{"formula": "Sc3Al2BN6", "sg": "P3m1", "xc": "DFT-PBE", "volume per atom [Å³ per atom]": 11.9}
{"formula": "AlInGa4P4As2", "sg": "Cm", "case": "-1% biaxial strain in the (100) plane", "xc": "GFN1-xTB (tight binding)", "volume per atom [Å³ per atom]": 22.6}
{"formula": "AlGaIn2Sb4", "sg": "No. 156", "case": "biaxially strained by +2.4% in the (0001) plane", "xc": "DFT (r2SCAN)", "volume per atom [Å³ per atom]": 33.4}
{"formula": "MoTiS4", "sg": "No. 10", "case": "biaxially strained by +2% in the (001) plane", "xc": "PBE+D3(BJ)", "volume per atom [Å³ per atom]": 18.4}
{"formula": "AlNiSm3S7", "sg": "No. 173", "xc": "DFT-PBE", "volume per atom [Å³ per atom]": 21.2}
{"formula": "γ′-Fe3NiN", "xc": "MACE-MPA-0 (machine-learned potential)", "volume per atom [Å³ per atom]": 10.5}
{"formula": "GeSiO4", "sg": "P21", "xc": "MACE-MPA-0+D3(BJ) (machine-learned potential)", "volume per atom [Å³ per atom]": 15.5}
{"formula": "SnSSe", "sg": "No. 186", "xc": "MACE-MPA-0+D3(BJ) (machine-learned potential)", "volume per atom [Å³ per atom]": 23.9}